Simulation summary

With WC, we obtain for RuS2 (space group P42/mnm) a density of states within about 0.2 eV of the Fermi energy of 0.394 states/eV per atom.
Calculations on TaMoSSe₃ (space group No. 156) with TASK yield a density of states within about 0.2 eV of the Fermi energy of 0.375 states/eV per atom.
Calculations on ZrSnSe₄ (space group No. 10) with r²SCAN+D3(BJ) yield a density of states within about 0.2 eV of the Fermi energy of 0.164 states/eV per atom.
Calculations on Ta₃In (space group No. 65) with SCAN+rVV10 yield a density of states within about 0.2 eV of the Fermi energy of 0.879 states/eV per atom, a mean Fermi speed of 4.300 10⁵ m/s and a ΔE relative to P4/mmm of 55.54 meV atom⁻¹.
With DFT (r2SCAN), we obtain for K3NaN4Br2 (space group Cm) a density of states within about 0.2 eV of the Fermi energy of 0.549 states/eV per atom.
With hybrid DFT (HSE06), we obtain for MoZn₂Al (space group No. 123) a density of states within about 0.2 eV of the Fermi energy of 0.408 states/eV per atom and a mean Fermi speed of 4.939 10⁵ m/s.
With WC, we obtain for CaTaIr2Al (space group I-4m2) a density of states within about 0.2 eV of the Fermi energy of 0.655 states/eV per atom.
Calculations on manganese disilicide (space group No. 181) with hybrid DFT (HSE06) yield a density of states within about 0.2 eV of the Fermi energy of 0.127 states/eV per atom, a spin polarization around the Fermi energy of 97.70 % and a largest on-site spin moment of 1.375 Bohr magnetons.
With vdW-DF3-opt1, we obtain for Ni2Ge (space group P63/mmc) (-0.5% biaxial strain in the (11-20) plane) a density of states within about 0.2 eV of the Fermi energy of 0.602 states/eV per atom.
With hybrid DFT (HSE06), we obtain for NbCuB (space group No. 189) a density of states within about 0.2 eV of the Fermi energy of 0.327 states/eV per atom.
With HISS, we obtain for Ni3Sn-type Ni₃In (-2.4% strain along [11̄00], no Poisson relaxation) a density of states within about 0.2 eV of the Fermi energy of 0.263 states/eV per atom, a spin polarization around the Fermi energy of -11.39 % and a largest on-site spin moment of 0.947 Bohr magnetons.
With DFT (LDA), we obtain for Ca₂Pd₃Ag (space group No. 166) a density of states within about 0.2 eV of the Fermi energy of 0.432 states/eV per atom.
Calculations on Ir₂Al₃ (space group No. 139) with DFT (r2SCAN) yield a density of states within about 0.2 eV of the Fermi energy of 0.543 states/eV per atom, a direction-averaged ωp of 4.627 eV, an unscreened plasma energy in the basal plane of 5.454 eV, a c-axis Drude plasma frequency of 2.173 eV, an orientationally averaged ρλ figure of merit of 11.04 10⁻¹⁶ Ω m² and an ab-plane ρ × λ of 7.970 10⁻¹⁶ Ω m².
Calculations on HfAuAl (space group P63/mmc) with HSE12 yield a density of states within about 0.2 eV of the Fermi energy of 0.324 states/eV per atom, a modulus of rigidity (Hill average) of 80.20 GPa, an E_VRH of 203.2 GPa, an elastic modulus C11 of 271.8 GPa, an elastic modulus C12 of 94.53 GPa and an elastic modulus C13 of 103.1 GPa.
Calculations on SrYAu2Ga2 (space group P-3m1) with BLYP yield a density of states within about 0.2 eV of the Fermi energy of 0.567 states/eV per atom.
Calculations on SrCaAuAl (space group Amm2) with DFT (LDA) yield a density of states within about 0.2 eV of the Fermi energy of 0.840 states/eV per atom and a mean Fermi speed of 3.919 10⁵ m/s.
With hybrid DFT (HSE06), we obtain for Ca2InGaP2 (space group P4mm) (at 3 GPa) a density of states within about 0.2 eV of the Fermi energy of 0.192 states/eV per atom.
With SCAN, we obtain for SrMgCu2Ge2 (space group P-3m1) (on the lattice of SrMgZn2Ge2) a density of states within about 0.2 eV of the Fermi energy of 0.451 states/eV per atom.
Calculations on cadmium tin nitride (space group No. 166) with WC yield a density of states within about 0.2 eV of the Fermi energy of 0.098 states/eV per atom.
Calculations on Hf₂ReS₃Te₃ (space group No. 156) with r²SCAN+rVV10 yield a density of states within about 0.2 eV of the Fermi energy of 0.388 states/eV per atom.
With DFT (r2SCAN), we obtain for Ca₂RuNi₂ (space group No. 71) a density of states within about 0.2 eV of the Fermi energy of 0.810 states/eV per atom, a direction-averaged ωp of 3.474 eV and an orientationally averaged ρλ figure of merit of 17.55 10⁻¹⁶ Ω m².
With LAK, we obtain for TiWCu (space group No. 129) (biaxially strained by +3.6% in the (110) plane, cell otherwise fixed) a density of states within about 0.2 eV of the Fermi energy of 0.505 states/eV per atom.
With DFT (r2SCAN), we obtain for Ba₂Sr₂Ag (space group No. 123) (fixed Ba₂Sr₂Cu cell) a density of states within about 0.2 eV of the Fermi energy of 0.940 states/eV per atom, a direction-averaged ωp of 2.441 eV, an unscreened plasma energy in the basal plane of 2.438 eV, a c-axis Drude plasma frequency of 2.447 eV, an orientationally averaged ρλ figure of merit of 30.98 10⁻¹⁶ Ω m² and an ab-plane ρ × λ of 32.22 10⁻¹⁶ Ω m².
Calculations on LaRuZn (space group P-6m2) with DFT (r2SCAN) yield a density of states within about 0.2 eV of the Fermi energy of 0.558 states/eV per atom, a direction-averaged ωp of 3.130 eV, an unscreened plasma energy in the basal plane of 3.546 eV, an orientationally averaged ρλ figure of merit of 21.70 10⁻¹⁶ Ω m² and an ab-plane ρ × λ of 17.10 10⁻¹⁶ Ω m².